First-principles data

- Pd2AgGa (I4/mmm): MS2 (remark: doubtful: it includes the strain energy of another functional's geometry) heat of formation -0.4 eV per atom
- WSiC2 (R3m): DFT-PBEsol heat of formation 0.3 eV per atom
- RuCuZnSn (F-43m): RPA@r2SCAN heat of formation 0.0 eV per atom
- MgCu5 (Cmmm): DFT-PBEsol heat of formation 0.0 eV per atom
- HfNb (P21/m): PET-OMat-S (machine-learned potential) heat of formation 0.1 eV per atom
- Zn2AlBiO6 (R3): MS-PBEl heat of formation -1.5 eV per atom
- Sn2Ge4Se2TeS3 (Cm): DFT-PBEsol heat of formation -0.3 eV per atom
- KBa2O6At (R-3): hybrid DFT (HSE06) heat of formation -1.6 eV per atom
- K2InScS4 (P-3m1): PET-MAD-S 1.6 (machine-learned potential) heat of formation -1.6 eV per atom
- AgNi2In (P63/mmc): OFR2 heat of formation 0.1 eV per atom
- NbCu3 (P4/mmm): DFT-PBEsol heat of formation 0.1 eV per atom
- SbInSe2 (R-3m): PET-OMAD-S (machine-learned potential) heat of formation -0.3 eV per atom
- MgTiRu2 (P4/mmm): rSCAN (remark: doubtful: it includes the strain energy of another functional's geometry) heat of formation -0.4 eV per atom
- Co4Al2InGe (Pmmm): PET-OMat-S (machine-learned potential) heat of formation -0.3 eV per atom
- LaAlGe (I41md): vdW-DF2 (remark: doubtful: it includes the strain energy of another functional's geometry) heat of formation -0.6 eV per atom
- Ti4ZrC4 (I4/m): r2SCAN+SOC heat of formation -1.0 eV per atom
- Sn4Si3Ge (Cm): BEEF-vdW (remark: doubtful: it includes the strain energy of another functional's geometry) heat of formation 0.1 eV per atom
- SrZnPdGe2 (I-4m2): hybrid DFT (HSE06) heat of formation -0.6 eV per atom
- NaBrF2 (P63/mmc): DFT (LDA) (remark: doubtful: it includes the strain energy of another functional's geometry) heat of formation -1.9 eV per atom
- SrCaSi4 (P-3m1): rSCAN (remark: doubtful: it includes the strain energy of another functional's geometry) heat of formation -0.4 eV per atom
- SrYAlGa3 (R3m): DFT (r2SCAN) heat of formation -0.5 eV per atom
- Hf2Rh6C (Fm-3m): hybrid DFT (HSE06) (remark: doubtful: it includes the strain energy of another functional's geometry) heat of formation -0.9 eV per atom
- As2OSeS (P1): MS1 heat of formation -0.5 eV per atom
- SrCaAgBi (F-43m): hybrid DFT (HSE06) (remark: doubtful: it includes the strain energy of another functional's geometry) heat of formation -0.7 eV per atom
- Ta3NbRe2 (P4/mmm): vdW-DF-cx heat of formation -0.3 eV per atom
- MnZn3O4 (P-43m): RPA@r2SCAN heat of formation -1.8 eV per atom
- CuPS (Pnma): PBEsol+D3(BJ) (remark: doubtful: it includes the strain energy of another functional's geometry) heat of formation -0.3 eV per atom
- Mg3ZnAl3Ge2 (P-62m): WC (remark: doubtful: it includes the strain energy of another functional's geometry) heat of formation -0.1 eV per atom
- YZrSb2 (R-3m): PET-OMAD-S (machine-learned potential) heat of formation -0.9 eV per atom
- Ba3Bi2 (R-3): PET-OMat-S (machine-learned potential) heat of formation -0.9 eV per atom
- Pt5AlP (P4/mmm): rSCAN (remark: doubtful: it includes the strain energy of another functional's geometry) heat of formation -0.7 eV per atom
- B4NP3 (P3m1): DFT (r2SCAN) heat of formation -0.3 eV per atom